Calculated properties

At the harmonic transition-state theory on rev-vdW-DF2 level, CH3CH(CH3)OH(ads) → CH3CH(CH2)OH(ads) + H(ads) on the Mo(110) surface (remark: this method missed its lab check on barriers) shows a log10 of the forward rate coefficient in s⁻¹ at 200 °C of 6.6, a log10 of the forward rate coefficient in s⁻¹ at 300 °C of 7.6, a log10 of the forward rate coefficient in s⁻¹ at 400 °C of 8.3, a log10 k_b (s⁻¹ per site, unit coverages) at 300 °C of 2.9 and a log10 of the fraction of gas-phase collisions with the surface that lead to reaction at 300 °C of -0.7.
According to HSE06-D3(BJ)//r²SCAN+rVV10, the reaction C2H5* → H* + C2H4(g) (β-hydride elimination; the group's β H atom goes to a surface Ga atom that is two bonds from its site) at the two atoms of one dimer (Ga-C2H5 and bare As) on otherwise clean GaAs(001)-c(4×4)α (the dimer is the middle one of its block, 1.28 nm² cell) (remark: not checked against measurements) has an energy of desorption of the gaseous product of 0.67 eV.
According to RPBE//rev-vdW-DF2, the dissociation of adsorbed CH3 into adsorbed CH2 and H on the Al/Co-terminated CoAl(110) surface has a reaction barrier measured from the adsorbed reactant of 0.44 eV.
According to r²SCAN, Hf-site Hg in monoclinic HfO2 (most stable geometry for each charge state) (remark: not checked against measurements) has a lowest eigenvalue of the elastic dipole tensor in charge state -2, with the Fermi level at the VBM (positive for lattice expansion) of 9.2 eV, an elastic dipole tensor, middle principal component, q = -2, E_F at VBM, positive if the defect expands the lattice of 13.3 eV and a P_max(q = -2, E_F = E_VBM), largest eigenvalue of the elastic dipole tensor (positive = expansion) of 20.0 eV.
At the HSE06 on r²SCAN geometries level, an O atom (bonded to 1 In and 1 Ga; to 1 In and 2 Ga without the defect; 1.69 Å from the defect) at an O vacancy holding two H (charge +2; as one H on metal and a hydroxyl; the missing O was bonded to 2 Ga and 1 Zn; nearest metals Ga at 1.8 Å, Ga at 1.9 Å, Zn at 2.1 Å, Ga at 2.5 Å and Ga at 3.7 Å) in a-InGaZnO (In:Ga:Zn = 2:1:1) (remark: such values missed their lab check; a learned potential made the glass) shows a NQCC C_Q for ¹⁷O of -4.92 MHz.
According to TASK on r²SCAN geometries, N-site-doped GaN (P63mc, [Te]/([Te]+[N]) = 2.78%, N_Te = 1.2×10²¹ cm⁻³) (periodic charge-neutral doping, pristine r2SCAN lattice constants, SOC not included) (remark: not checked against measurements; the valence band edge is ill-defined) has an energy of the lowest VBM-derived level in the doped crystal relative to the undoped VBM of -0.246 eV, a spectral weight of the lowest sublevel of the split valence band edge of 44 %, a change in energy with doping of the next-to-lowest level arising from valence band edge splitting of 0.291 eV and a share of the valence-band-edge spectral weight in the second-lowest split level of 50 %.
According to r²SCAN+rVV10//rev-vdW-DF2, *HCHO → *HCO + *H on t-WSi2(112) (tetragonal phase, Si-terminated) (remark: not checked against measurements) has an energy change of the surface reaction, each species adsorbed on its own of 0.17 eV.
At the HSE06 level, interstitial H next to a P antisite on the In site in ZB InP (most stable geometry for each charge state) shows a formation energy relative to the unstrained crystal at -1.5% hydrostatic volume strain, charge +1, Fermi energy at the valence band edge of -19 meV, a formation energy relative to the unstrained crystal at +1.5% hydrostatic volume strain, charge +1, Fermi energy at the valence band edge of 14 meV, a ΔE_f at -2% biaxial strain in the (001) plane, lowest-energy defect orientation, q = +1, E_F = E_VBM of 40 meV, a ΔE_f at +2% biaxial strain in the (001) plane, lowest-energy defect orientation, q = +1, E_F = E_VBM of 135 meV, a ΔE_form (-1% strain, uniaxial stress ∥ [110], q = +1, E_F at VBM, most stable orientation) of 9 meV and a ΔE_form (+1% strain, uniaxial stress ∥ [110], q = +1, E_F at VBM, most stable orientation) of -1 meV.
According to PBE0-D3(BJ)//ωB97X-D3(BJ), the gas-phase dissociative electron attachment e⁻ + PH(iPr) → P(iPr) + H⁻ (remark: not checked against measurements) has a 0 K thermochemical limit for the reaction of 2.56 eV.
According to B3LYP-D4/C-PCM with 12 explicit outer waters, aqueous [Hf(C6H5O7)(OH)(H2O)3] (capped trigonal prismatic, singlet, ligand bound by 1 alcohol O and 2 carboxyl O, protonated at carboxyl O; ligand, in any protonation state: citrate) has a mean bond length from Hf to the ligand's alcohol O of 2.116 Å, an average Hf–O(carboxyl) bond length of 2.186 Å, a Hf–O(H) bond length (avg.) of 2.071 Å, an average Hf–O_w bond distance of 2.208 Å, a number of hydrogen bonds donated to outer-sphere water molecules of 6 and a total number of HBs accepted from the outer solvating waters of 8.
According to G0W0 from r²SCAN + r²SCAN relaxation energies, interstitial Mo in B4C (space group Cm) (remark: a lower state may be missing; less sure for a partly filled d or f shell; a charge may not be stable; the host's gap may be too narrow; not converged with the cell's size; not checked against measurements) has a transition level ε(0/+) measured from the VBM of 1.56 eV.
At the HISS level, a substitutional Co impurity in α-Ge (N↑ − N↓ equivalent to 2 μB at q = -1 and 3 μB at q = -2) (remark: this level is far from its measurements; from an extrapolated curve; such barriers missed their lab check, and real ones can be far lower) shows a classical hole-capture energy barrier from the crossing of the configuration-coordinate curves, initial charge -2 of 0.72 eV.
According to LAK on r²SCAN geometries, an O atom (bonded to 1 In, 1 Ga and 1 Zn at 1.85 to 2.15 Å) in amorphous In-Ga-Zn oxide (In:Ga:Zn = 4:2:3) (defect-free, quenched sample 6) (remark: such values missed their lab check; a learned potential made the glass) has a NQCC C_Q for ¹⁷O of 3.49 MHz.
At the RPBE//PBE0-D3(BJ) level, the gas-phase reaction CH3CHCH2 → CH2CH + CH3 (remark: not checked against measurements) shows a ΔH_298K of reaction of 387.6 kJ mol⁻¹.
At the unimolecular rate theory on r²SCAN-D4//PBE0-D3(BJ) level, gaseous BH2N(C(CH3)(NCH(CH3)2))(CH(CH3)2) (10 Pa in 100 Pa of N2) (remark: the same calculation in ωB97M-V missed its lab check on main-group rates; faster routes may be missing) shows an upper bound on the total one-step unimolecular decomposition rate constant, as log10(k/s⁻¹), at 100 °C of -15.4, an upper bound on the total one-step unimolecular decomposition rate constant, as log10(k/s⁻¹), at 200 °C of -8.3, an upper bound on the total one-step unimolecular decomposition rate constant, as log10(k/s⁻¹), at 300 °C of -3.6, an upper bound on the total one-step unimolecular decomposition rate constant, as log10(k/s⁻¹), at 400 °C of -0.3 and a temperature giving an upper bound of 0.01 s⁻¹ on the total first-order rate constant for one-step unimolecular decomposition of 345 °C.
According to HSE06 on r²SCAN geometries (VASP), interstitial copper at an intrinsic stacking fault on the (111) plane of AsIn (space group F-43m) (q = +1) (remark: not checked against measurements; uncertain by about 0.005 eV from the potential step across the fault) has a minimum segregation energy over sites in the planar fault, for the side of the polar fault on which the defect has the lower energy, negative if bound to the fault of 0.002 eV.
According to RPBE + dilute-defect thermodynamics, Si vacancy in Pd2Si (space group P-62m) (site of multiplicity 2 and symmetry -6..) (remark: the same calculation in r2SCAN missed its lab check on diffusion in compounds; the crystal distorts easily, so it may depend on the cell) has an Arrhenius formation energy at 300 °C at exact stoichiometry of 1.32 eV, an effective formation energy at 300 °C with 0.2 at.% excess Pd of 0.35 eV and an effective formation energy at 300 °C with 0.2 at.% excess Si of 1.86 eV.
According to r²SCAN+rVV10, an F atom (bonded to Ir of the surface; one of 2 alike) of reacted F2 (split into 2 × F (on Ir)) on p(2×2)-O/Ir(111) (0.25 ML, fcc hollow) (coverage 0.98 × 10¹⁴ cm⁻²) (remark: other products may be lower) has a r(F_ads–Ir_surf) of 1.94 Å and a height z (z = 0 at the top heavy atom of the adsorbate-free surface) of 0.7 Å.
According to r²SCAN, wurtzite AlN doped with 16.7% Lu on the cation sites ((0001) thin film under +3% biaxial strain, one quasirandom Al40Lu8N48 supercell) (remark: not checked against measurements) has a v_L along c at constant D of 7.86 km s⁻¹.
According to rev-vdW-DF2//r²SCAN+rVV10, the reaction O-H* + O-AlCl2* → (O)2AlCl* + HCl (later ligand exchange; following O-H* + AlCl3 → O-AlCl2* + HCl; the grafted Al is bonded to one O and one OH of the surface) on non-crystalline SiO2 with 4.1 surface OH per nm² (1.45 nm² supercell) (remark: r2SCAN+rVV10 missed its lab check on barriers; one patch of a glass that a learned potential made; other bonds change too) has a reverse barrier from the adsorbed products of 0.35 eV and an overall reaction barrier, maximum energy rise from any state to a subsequent state, including product desorption of 1.70 eV.
At the optB88-vdW//r²SCAN+rVV10 level, the reaction O-H* + MoCl5 → O-MoCl4* + HCl at a full inhibitor layer of trimethoxy(propyl)silane (bound by Si(nPr)(OMe)3 + H* → SiC5H13O2* + CH4O; 1.8 per nm²) on H/O/TiN(111) with a full O layer on the next-layer N sites and an H:O ratio of 1:3, H sitting on O (surface cell area 1.62 nm²) (remark: not checked against measurements; from a constrained structure, not a true saddle; the adsorbed precursor is ionized, so this holds only at about one per cell) shows a transition-state energy relative to the adsorbed state of 0.96 eV.
At the HSE06 level, Mg_W point defect in suspended monolayer 2H-WS2 (remark: such values missed their lab check) shows a transition level ε(0/+) measured from the VBM of 0.17 eV, a transition level ε(0/+) measured down from the CBM of 2.19 eV, a defect level ε(+1/0) with respect to the vacuum level of -5.94 eV, a transition level ε(-/0) measured from the VBM of 1.16 eV, a transition level ε(-/0) measured down from the CBM of 1.20 eV and a defect level ε(0/-1) with respect to the vacuum level of -4.96 eV.
At the transition-state theory on rev-vdW-DF2//r²SCAN+rVV10 level, tetrakis(dimethylamido)titanium adsorbed on a full inhibitor layer of bis(dimethylamino)dimethylsilane (bound by SiMe2(NMe2)2 + H* → SiC4H12N* + C2H7N; 2.0 per nm²) on non-crystalline TiO2 with 4.1 surface OH groups per square nanometer (1.46 nm² supercell, gas pressure 10 Pa) (remark: not checked against measurements; one patch of a glass that a learned potential made; with estimated vibrations) shows a log10 of the fractional coverage of physisorbed or chemisorbed intact molecules in equilibrium with the gas at 250 °C, not counting reactions of -8.3.
According to BEEF-vdW on rescaled rev-vdW-DF2 geometries, Ge_Al in IrAl(110) (top surface layer, Al/Ir-terminated) (remark: the same calculation in rev-vdW-DF2 missed its lab check on pure metals) has an energy to replace one aluminum atom with germanium using the elemental solids as reservoirs of 0.59 eV and an energy change on moving the impurity to this site from an equivalent site 4.4 Å below the surface of -1.56 eV.
At the rev-vdW-DF2//r²SCAN+rVV10 level, a neutral Zn atom on In's site in H-covered InP(001)-2×2 (1.39 nm² periodic cell with one H atom on every dimer) (remark: r2SCAN+rVV10 missed its lab check; a carrier lies partly on the slab's underside) shows a segregation energy from the tenth atomic layer to the second atomic layer (negative if favourable) of -0.10 eV, a segregation energy from the tenth atomic layer to the fourth atomic layer (negative if favourable) of -0.17 eV, a segregation energy from the tenth atomic layer to the sixth atomic layer (negative if favourable) of -0.05 eV and a segregation energy from the tenth atomic layer to the eighth atomic layer (negative if favourable) of -0.04 eV.
According to r²SCAN, lanthanum- and gadolinium-doped Pca2_1 Hf0.5Zr0.5O2 with the two dopants on 3.12% and 3.12% of the cation sites respectively and 1.56% of the O sites vacant for charge compensation (zero stress, single Hf15Zr15LaGdO63 SQS, single domain, axis 1 ∥ long axis, axis 3 ∥ P (fluorite reference)) (remark: not checked against measurements) has a 33 component of the piezoelectric stress tensor e of -1.43 C/m2, a 31 component of the piezoelectric stress tensor e of -1.68 C/m2, a 32 component of the piezoelectric stress tensor e of -1.74 C/m2, a 15 component of the piezoelectric stress tensor e of -0.27 C/m2 and a 24 component of the piezoelectric stress tensor e of 0.63 C/m2.
According to ωB97M-V//ωB97X-D3(BJ), the gas-phase dissociation MoF4⁻ → MoF3 + F⁻ (remark: not checked against measurements) has an E_diss at 0 K of 3.60 eV.
According to r²SCAN, amorphous In-Ga oxide (In:Ga = 1:1) (defect-free) (remark: such values missed their lab check; a learned potential made the glass) has a mean size of the quadrupole coupling C_Q of ⁷¹Ga (highest of 4 quenched samples) of 17.5 MHz and a scatter (1σ) of the mean size of the quadrupole coupling C_Q of ⁷¹Ga (over 4 quenched samples) of 1.0 MHz.
At the PBEsol level, Mn on Ag's site in Ag (space group Fm-3m) (remark: this method missed its lab check) shows a ΔE^f (hydrostatic, ΔV/V_0 = -1.5%) of -19 meV, a ΔE^f (hydrostatic, ΔV/V_0 = +1.5%) of 17 meV, a formation energy relative to the unstrained crystal at -2% biaxial strain in the (111) plane of -33 meV, a formation energy relative to the unstrained crystal at +2% biaxial strain in the (111) plane of 26 meV, a change in defect formation energy at -1% strain under uniaxial stress along [100] of -2 meV and a change in defect formation energy at +1% strain under uniaxial stress along [100] of 1 meV.
According to PBE0-D3(BJ)/SMD//B3LYP-D4, the acid hydrolysis of the Si–C bond in Si(OH)F2-CH2SiH3 (a cluster model of SiC or SiCO) by H3O⁺ in aqueous solution (3 additional explicit water molecules, 1 M etchant, associative mechanism) (remark: this method missed its lab check; probably too high, as the hydronium must stay beside the bond) has a ΔG of the reactant complex vs. separated reactants (25 °C) of 28.0 kJ mol⁻¹, a ΔG of TS1 for Si-O bond formation at 25 °C with respect to the separate reactants of 61.3 kJ mol⁻¹, a G(TS2) − ΣG(isolated reactants) for Si–C breaking with 3 H transfers at 25 °C of 184.3 kJ mol⁻¹ and a Gibbs free energy change from the separated reactants to the product complex at 25 °C of -29.9 kJ mol⁻¹.
At the r²SCAN+rVV10 level, cation-deficient wurtzite Al0.75Sc0.25N with 2.08% of cation sites vacant to compensate Hf on 6.25% of cation sites (fully relaxed, one Al32Sc12Hf3N48 SQS, uniform switching through the layered hexagonal (P6_3/mmc) structure) shows a mean anion displacement relative to the cations of 0.958 Å and an average dynamical charge per anion along the switching path of -3.03 e.
At the r²SCAN-D4//ωB97X-D3(BJ) level, the metathesis reaction RhCl(PF3)2 + Zn(C2H5)2 → Rh(C2H5)(PF3)2 + Zn(C2H5)Cl in the gas phase (remark: not checked against measurements) shows a ΔH‡(298 K) relative to separated reactants on the singlet surface of -73.4 kJ mol⁻¹.